Computed values

| Crystal | Symmetry | System | Functional | Remark | Result |
|---|---|---|---|---|---|
| CoSi2 | Fm-3m | 0.2 at.% excess Co | PBEsol + transition-state theory with r²SCAN vibrations | the same calculation in r2SCAN missed its lab check on diffusion in compounds; a lower path may exist | Arrhenius activation energy of the Co net-transport diffusion coefficient (not the tracer one) at 300 °C 2.56 eV |
| CoSi | No. 198 | 0.2 atomic percent excess silicon | r²SCAN + transition-state theory with r²SCAN vibrations | this method missed its lab check on diffusion in compounds; a lower path may exist | Arrhenius activation energy of the Co net-transport diffusion coefficient (not the tracer one) at 300 °C 3.33 eV; log10 of the mass-transport (non-tracer) diffusion coefficient of Co in cm²/s at 100 °C -47.3; log10 of the mass-transport (non-tracer) diffusion coefficient of Co in cm²/s at 300 °C -31.6; log10 of the mass-transport (non-tracer) diffusion coefficient of Co in cm²/s at 400 °C -27.3; Arrhenius prefactor of the net-transport (non-tracer) diffusivity of Co 0.005 cm²/s; diffusion activation volume of Co, net mass transport rather than tracer 0.58 atomic volumes |